Formula & Space group & Case & experimental value & Theory & Remark & Highest-frequency Γ mode without LO–TO splitting [cm^-1] \\
\hline
Cs2WBr3I3 & R3m & - & - & SevenNet-l3i5 (machine-learned potential) & without LO-TO splitting & 192 \\
Ga4Al2P3As3 & Cm & - & - & GFN1-xTB (tight binding) & without LO-TO splitting & 392 \\
gallium aluminum antimonide GaAlSb2 & P-4m2 & (001) in-plane biaxial strain of -3% & - & PET-OMAD-S (machine-learned potential) & without LO-TO splitting & 334 \\
lead titanium tantalum oxide Pb2TiTaO6 & P4/mmm & - & - & MACE-MPA-0 (machine-learned potential) & without LO-TO splitting & 541 \\
strontium zirconium oxide SrZrO3 & Pm-3m & in the SrTiO3 lattice & - & LAK & without LO-TO splitting & 789 \\
intermetallic WMo & Cmmm & (001) in-plane biaxial strain of -1.2% & - & EAM (force field) & without LO-TO splitting & 267 \\
nickel molybdenum phosphide NiMoP2 & P6_3/mmc & uniaxially strained by +2.4% along [0001] & - & MACE-MPA-0 (machine-learned potential) & without LO-TO splitting & 284 \\
rutile SnO2 & P42/mnm & +1.5% uniaxial strain along [100] & unstrained SnO2 (rutile, P42/mnm): highest zone-centre phonon 776 cm⁻¹ (B2g Raman) & PW91 & without LO-TO splitting & 717 \\
hexagonal Na3P & P63/mmc & - & - & LDA & without LO-TO splitting & 247 \\
intermetallic NiTi & P2_1/m & (010) in-plane biaxial strain of -1.5% & - & MEAM (force field) & doubtful: it relaxed to a cell whose proportions differ from the given one's by over 8%; without LO-TO splitting & 307 \\
Ni2AsSb & P-6m2 & under 2 GPa pressure & - & PBE & without LO-TO splitting & 279 \\
lanthanum telluride LaTe3 & - & nanosheet, in the ThTe3 lattice & - & PBEsol & without LO-TO splitting & 177 \\